Computed values

Task: estimate the HSEsol result for Cu2LiKBr4 (#23).
Answer: wavenumber of the lowest-lying optical phonon at the Brillouin zone centre (negative if imaginary) 23.57 cm^-1

Task: estimate the EAM (force field) result for Ag2Ti (#191).
Answer: bulk modulus 116 GPa

Q: What does MACE-MPA-0+D3(BJ) (machine-learned potential) give for Hg3As2I2 (#12) (under 2 GPa pressure)?
A: The cell volume per atom is 28.7 Å³/atom.

Q: What does rVV10 give for GaInSe2I2 (#8) (biaxially strained by +0.75% in the (010) plane)?
A: The computed VBM–CBM gap is 0.70 eV.

Task: estimate the PBEsol result for ZnPtTaLi (#216) (remark: without LO-TO splitting).
Answer: maximum zone-center phonon frequency (no LO-TO splitting) 424 cm^-1

Task: estimate the PET-OMat-S (machine-learned potential) result for Sn3Pt4Ti4Si (#25).
Answer: cell volume per atom 19.4 Å³/atom

Q: What does HSE06 give for manganese tetraboride (MnB4) (#58) (remark: without LO-TO splitting)?
A: The maximum zone-center phonon frequency (no LO-TO splitting) is 994 cm^-1.

Task: estimate the PBEsol result for Cd6Se2Te3S (#5).
Answer: wavenumber of the lowest-lying optical phonon at the Brillouin zone centre (negative if imaginary) -35.83 cm^-1

Task: estimate the LDA result for Ga2B2AsSb3 (#160).
Answer: cell volume per atom 21.1 Å³/atom

Q: What does r2SCAN give for Cu4BaAs2 (#65) (under 10 GPa pressure)?
A: The largest Cu–ligand distance in the first coordination shell is 2.822 Å and the volumetric strain is -10.64 %.

Q: What does PBEsol give for ScAlN2 (P4/nmm)?
A: The enthalpy of formation is -1.65 eV per atom.

Q: What does r2SCAN give for SnZnV4C2 (#187) (remark: without LO-TO splitting)?
A: The maximum zone-center phonon frequency (no LO-TO splitting) is 684 cm^-1.

Q: What does PBEsol give for antiperovskite tetramanganese nitride (under 12 GPa pressure)?
A: The net magnetic moment μ is 0.33 μ_B/atom.
In the lab, Mn4N (Pm-3m) at ambient pressure shows a saturation moment per atom of 0.2 μB.

Task: estimate the r2SCAN result for In3As2Sb (#157).
Answer: cell volume per atom 30.7 Å³/atom

Q: What does HISS give for Ti4Al3 (P6/mmm) (remark: without LO-TO splitting)?
A: The maximum zone-center phonon frequency (no LO-TO splitting) is 509 cm^-1.

Q: What does r2SCAN+rVV10 give for HgPb2SeTe2 (#44)?
A: The enthalpy of formation is -0.35 eV per atom.

Q: What does r2SCAN give for VIr2Zn (P4/mmm) (at 4 GPa)?
A: The wavenumber of the lowest-lying optical phonon at the Brillouin zone centre (negative if imaginary) is 89.80 cm^-1.

Q: What does PBEsol give for SnNi2Au (#123)?
A: The bulk modulus is 173 GPa.

Task: estimate the B1WC result for Be4SeS3 (Amm2).
Answer: mixing energy relative to BeS and BeSe in the P42/mnm structure 10.76 meV per atom

Task: estimate the PET-MAD-S 1.6 (machine-learned potential) result for PtRu5 (#189).
Answer: Hill shear modulus 141.9 GPa, VRH-averaged elastic modulus E 362.8 GPa, c11 465.6 GPa, c12 172.4 GPa, c13 157.8 GPa and c33 548.6 GPa

Q: What does PET-OMat-S (machine-learned potential) give for NiIr2Ta (#123)?
A: The wavenumber of the lowest-lying optical phonon at the Brillouin zone centre (negative if imaginary) is 114.0 cm^-1.

Q: What does HSE06 give for hcp iron (biaxially strained by +1.5% in the (11-20) plane, cell otherwise fixed)?
A: The density of states N(E) averaged over approximately E_F ± 0.2 eV is 0.831 states/eV per atom, the Fermi-surface average of v_F is 5.212 10⁵ m/s, the E_strained − E_unstrained is 10.24 meV per atom and the ⟨σ_∥⟩ (tension positive) is 11.51 GPa.

Q: What does BEEF-vdW give for Lu2PtAl (Amm2)?
A: The cell volume per atom is 22.6 Å³/atom.

Task: estimate the r2SCAN result for RbSnInBr2Cl4 (C2).
Answer: average electron effective mass 1.08 m_e

Q: What does PET-OMat-S (machine-learned potential) give for In2AsN (#123) (under 6 GPa pressure) (remark: without LO-TO splitting)?
A: The maximum zone-center phonon frequency (no LO-TO splitting) is 268 cm^-1.

Task: estimate the HSE06 result for SbTe2Se3 (#6) (remark: doubtful: it relaxed to a cell whose proportions differ from the given one's by over 8%).
Answer: enthalpy of formation 0.01 eV per atom

Q: What does LDA give for CdZnPb2SbP3 (P1) (at 8 GPa)?
A: The density of states N(E) averaged over approximately E_F ± 0.2 eV is 0.046 states/eV per atom.

Task: estimate the SevenNet-l3i5 (machine-learned potential) result for MgMnTeO6 (P312) (remark: not the ground state).
Answer: cell volume per atom 11.3 Å³/atom

Task: estimate the MACE-MPA-0 (machine-learned potential) result for Sn2HfGeO8 (#10).
Answer: cell volume per atom 11.9 Å³/atom

Task: estimate the PET-MAD-S 1.6 (machine-learned potential) result for CaCu2GeSe4 (#121).
Answer: Hill shear modulus 13.36 GPa, VRH-averaged elastic modulus E 36.94 GPa, c11 83.35 GPa, c12 58.80 GPa, c13 47.55 GPa and c33 47.01 GPa

Task: estimate the r2SCAN result for Zn3Mg3S2Se4 (#8) (uniaxial [010] strain of +1%).
Answer: E_strained − E_unstrained 0.479 meV per atom and uniaxial tensile stress (negative in compression) 0.653 GPa

Q: What does PBEsol give for Cu4TiAgPt4 (#47)?
A: The wavenumber of the lowest-lying optical phonon at the Brillouin zone centre (negative if imaginary) is 44.78 cm^-1.